DFT results

Compound & System & Theory & Remark & Energy of the slab's highest occupied state with respect to vacuum prior to reaction [eV] & Slab ε_LUMO referenced to the vacuum level (before reaction) [eV] & Transition-state shift in the cell's outward dipole with respect to the surface before the reaction step [e Å] \\
\hline
a-SiO2 (4.1 OH/nm²) & reaction O-H* + O-Sn(OH)3* → (O)2Sn(OH)2* + H2O (condensation; following O-H* + SnCl4 → O-SnCl3* + HCl and then O-SnCl3* + H2O → O-SnCl2(OH)* + HCl and then O-SnCl2(OH)* + H2O → O-SnCl(OH)2* + HCl and then O-SnCl(OH)2* + H2O → O-Sn(OH)3* + HCl; the grafted Sn is bonded to one O and one OH of the surface), slab area 1.45 nm² per cell & r2SCAN+rVV10 & one patch of a glass that a learned potential made & -7.81 & -2.38 & -0.29 \\